adsorbate-free Ru(0001), surface Ru atom (bonded to H and 9 Ru, and to C and Hf of the adsorbate; 0.1 Å above the adsorbate-free surface's top heavy atom) beside reacted Hf(MeCp)2Me(OMe) (split into C13H17HfO (on Ru) and CH3 (on Ru)), adsorbed at an areal density of 0.63/nm² / RPBE ΔSCF on r²SCAN+rVV10 geometries (remark: its lab check passed, but had no case like this; other products may be lower) / Ru 3d5/2 core-electron binding energy (CEBE) from E_F on a scale anchored to one measured line: 279.72 eV / ΔE_B(Ru 3d5/2) relative to the substrate line: -0.28 eV